Calculated properties

Task: estimate the r2SCAN+rVV10 on r2SCAN geometries result for (10-10) cleavage through a layer of interstitial Li in hexagonal GaN [P6_3mc] (WZ phase, Li coverage of the plane 1.51 nm⁻² = 1 per 4 primitive surface cells, cell charge q = 0, interlayer distance at the cut 1.84 Å, both surfaces Ga–N terminated) (remark: not checked against measurements).
Answer: change in the relaxed work of separation per Li atom (its segregation energy from the crystal to the new surface, negative if it embrittles) -2.89 eV, relative change in the relaxed work of separation (from the pure crystal's) -16.9 % and relaxed work of separation (both faces together) 3.43 J/m²